adsorbate-free (111) surface of CoSi2 with Si/Co/Si as its top three atomic layers, C atom (bonded to 2 H, O and C) of intact adsorbed EtOH, coverage 0.91 per nm² / r²SCAN ΔSCF on r²SCAN+rVV10 geometries (remark: its lab check passed, but had no case like this) / C 1s core-level binding energy (CLBE, Fermi-level reference, aligned to one measured peak) 286.86 eV
α-cristobalite SiO2(101) with 4.9 single silanols per nm², C atom (in C10H18HfNO; bonded to H, 2 C and Hf; one of 5 alike) of the adsorbed product of the step O-Hf(C5H5)(NMe2)2* + iPrOH → O-Hf(C5H5)(NMe2)(OiPr)* + HNMe2 (earlier: HfCp(NMe2)3 binds at O-H and loses NMe2 as HNMe2), coverage 0.61 per nm² / HSE06 ΔSCF on r²SCAN+rVV10 geometries (remark: its lab check passed, but had no case like this; the product may have lower forms) / carbon 1s ionisation energy referred to the adsorbate-free surface's vacuum level after calibration against a single measured line 290.32 eV
amorphous InGaZnO4 surface with OH at an areal density of 6.9 nm⁻², C atom (bonded to 2 H, C and Al; one of 3 alike) of intact adsorbed AlEt3, coverage 0.86 per nm² / HSE06 ΔSCF on r²SCAN+rVV10 geometries (remark: its lab check passed, but had no case like this; one small patch, and a learned potential made the glass; the surface is metastable, as it has a lower form; at best metastable, as a reacted form is lower) / carbon 1s ionisation energy referred to the adsorbate-free surface's vacuum level after calibration against a single measured line 287.91 eV
hydroxyl-terminated MgO(111) with 13.1 bridging OH groups per square nanometer, C atom (in C2H5S, which has no bond to the surface; bonded to 2 H, C and S) of the adsorbed product of the step OH* + EtSH → SEt* + H2O, coverage 1.09 per nm² / r²SCAN ΔSCF on r²SCAN+rVV10 geometries (remark: its lab check passed, but had no case like this; the product may have lower forms) / carbon 1s ionisation energy referred to the adsorbate-free surface's vacuum level after calibration against a single measured line 288.25 eV
hydroxylated monoclinic HfO2(-111), with 2.3 terminal OH and 2.3 bridging OH per nm², C atom (bonded to H and 2 C; one of 5 alike) of intact adsorbed PhSH, coverage 0.76 per nm² / r²SCAN ΔSCF on r²SCAN+rVV10 geometries (remark: its lab check passed, but had no case like this) / carbon 1s ionisation energy referred to the adsorbate-free surface's vacuum level after calibration against a single measured line 289.74 eV
clean W(110) surface, C atom (in C8H24N4Ta; bonded to 3 H and N; C-N 1.47 Å; one of 6 alike) of reacted Ta(NMe2)5 (split into C8H24N4Ta (on W) and C2H6N (on W)), coverage 0.88 per nm² / RPBE ΔSCF on r²SCAN+rVV10 geometries (remark: its lab check passed, but had no case like this; other products may be lower) / C 1s core-level binding energy (CLBE, Fermi-level reference, aligned to one measured peak) 285.29 eV
(2×2)-O/Ru(0001) (0.25 ML, hcp hollow), C atom (bonded to H and 2 C; one of 5 alike) of intact adsorbed PhSH, coverage 0.99 per nm² / r²SCAN ΔSCF on r²SCAN+rVV10 geometries (remark: its lab check passed, but had no case like this; at best metastable, as a reacted form is lower) / C 1s core-level binding energy (CLBE, Fermi-level reference, aligned to one measured peak) 284.38 eV
hydrogen-passivated Si(100)-2×1 surface with a single H on every dimer atom, C atom (in C5H13O2Si; bonded to 2 H, C and Si) of the adsorbed product of the step Si-H* + Si(nPr)(OMe)3 → Si-Si(nPr)(OMe)2* + MeOH, coverage 0.85 per nm² / PBEsol ΔSCF on r²SCAN+rVV10 geometries (remark: its lab check passed, but had no case like this; the product may have lower forms) / carbon 1s ionisation energy referred to the adsorbate-free surface's vacuum level after calibration against a single measured line 288.91 eV
amorphous Al2O3 with 7.2 OH per nm², C atom (bonded to O and Co; one of 2 alike) of intact adsorbed CoCp(CO)2, coverage 0.90 per nm² / r²SCAN ΔSCF on r²SCAN+rVV10 geometries (remark: its lab check passed, but had no case like this; one small patch, and a learned potential made the glass; the surface is metastable, as it has a lower form) / carbon 1s ionisation energy referred to the adsorbate-free surface's vacuum level after calibration against a single measured line 292.93 eV
gaseous formic acid (HCOOH), C atom (bonded to H and 2 O), isolated molecule / PBEsol ΔSCF on r²SCAN+rVV10 geometries / C 1s BE (vs. E_vac, one-point calibration to experiment) 295.59 eV / C 1s core-level shift with respect to C bound to 4 H atoms in gaseous CH4 4.75 eV
Mo(110), with half a layer of O in threefold hollows (2×1), C atom (bonded to 3 H and S) of intact adsorbed MeSH, coverage 0.89 per nm² / r²SCAN ΔSCF on r²SCAN+rVV10 geometries (remark: its lab check passed, but had no case like this; at best metastable, as a reacted form is lower) / C 1s core-level binding energy (CLBE, Fermi-level reference, aligned to one measured peak) 285.22 eV
bare RuAl(110), C atom (bonded to O and Cr, and to 2 Ru and Al of the surface; one of 4 alike) of intact adsorbed Cr(CO)6, coverage 1.00 per nm² / PBEsol ΔSCF on r²SCAN+rVV10 geometries (remark: its lab check passed, but had no case like this; at best metastable, as a reacted form is lower) / C 1s core-level binding energy (CLBE, Fermi-level reference, aligned to one measured peak) 285.48 eV
Si0.5Ge0.5(100)-(2×1):H with one H per dimer atom, C atom (in C4H9O; bonded to 2 H and 2 C; one of 2 alike) of reacted butanal (turned into C4H9O (with H from the slab, on Si)), coverage 0.82 per nm² / HSE06 ΔSCF on r²SCAN+rVV10 geometries (remark: one random arrangement of the alloy; other products may be lower) / carbon 1s ionisation energy referred to the adsorbate-free surface's vacuum level after calibration against a single measured line 289.20 eV
gaseous N,N'-dimethylacetamidine (HMe-amd), C atom (bonded to 2 N and C), isolated molecule / RPBE ΔSCF on r²SCAN+rVV10 geometries / C 1s BE (vs. E_vac, one-point calibration to experiment) 291.86 eV / C 1s core-level shift with respect to C bound to 4 H atoms in gaseous CH4 1.02 eV
bare Ir(111), C atom (in C14H17Ru; bonded to 3 C, and to Ir of the surface) of reacted Ru(EtCp)2 (split into C14H17Ru (on Ir) and H (on Ir)), coverage 0.98 per nm² / RPBE ΔSCF on r²SCAN+rVV10 geometries (remark: its lab check passed, but had no case like this; other products may be lower) / C 1s core-level binding energy (CLBE, Fermi-level reference, aligned to one measured peak) 284.36 eV